compound, symmetry, case, method, result
CuAsO4, C2/m, 600 K, r2SCAN+rVV10, cubic forces at classical thermal displacements percent of harmonic 18; four phonon percent of heat carrying phonons scattering 10; tunnelling percent of conductivity 2
Sr2Ta2O7, Cmcm, electrons, HSE06 + spin-orbit coupling, Seebeck coefficient at 600 K (doping 1e+18 per cm³) -590 μV/K; Seebeck coefficient at 600 K (doping 1e+19 per cm³) -392 μV/K; Seebeck coefficient at 600 K (doping 1e+20 per cm³) -202 μV/K; Seebeck coefficient at 600 K (doping 1e+21 per cm³) -74 μV/K
Sr2ScPd7P3, I-4m2, -, r2SCAN, plasma energy 3.1 eV; root mean square Fermi speed 0.43 ×10⁶ m/s; states of both spins at Fermi level 0.35 per eV per atom; electron phonon coupling lambda 0.30; transport electron phonon coupling 0.33; phonon energy below which half of the transport coupling lies 14 meV
Ba2NbN3, C2/c, mobile electrons, r2SCAN + spin-orbit coupling, Seebeck coefficient at 600 K (doping 1e+18 per cm³) -606 μV/K; Seebeck coefficient at 600 K (doping 1e+19 per cm³) -408 μV/K; Seebeck coefficient at 600 K (doping 1e+20 per cm³) -216 μV/K; Seebeck coefficient at 600 K (doping 1e+21 per cm³) -85 μV/K
ThCu2P2, P-3m1, at 300 K, r2SCAN, cubic forces at classical thermal displacements percent of harmonic 19; four phonon percent of heat carrying phonons scattering 36; tunnelling percent of conductivity 1
BaCuF5, Immm, 300 K, r2SCAN, cubic forces at classical thermal displacements percent of harmonic 18; four phonon percent of heat carrying phonons scattering 24; tunnelling percent of conductivity 19
InTeI, P21/c, at 300 K, r2SCAN+rVV10, cubic forces at classical thermal displacements percent of harmonic 20; four phonon percent of heat carrying phonons scattering 19; tunnelling percent of conductivity 10
KNaTeO3·3H2O, P31c, electrons, HSE06 + spin-orbit coupling, Seebeck coefficient at 600 K (doping 1e+18 per cm³) -710 μV/K; Seebeck coefficient at 600 K (doping 1e+19 per cm³) -511 μV/K; Seebeck coefficient at 600 K (doping 1e+20 per cm³) -314 μV/K; Seebeck coefficient at 600 K (doping 1e+21 per cm³) -120 μV/K